{"compound": "ordered PbS₀.₅Se₀.₂₅Te₀.₂₅", "space_group": "R3m", "system": "ordered, space group R3m, 10% unlike pairs", "method": "DFT-PBEsol", "energy relative to the R3̄m ordering with 40% unlike pairs [meV/atom]": 0.930}